First-principles data

- (42-61) twin in WC-type TaN: r2SCAN r_void,max (void center to nearest nucleus) 2.08 Å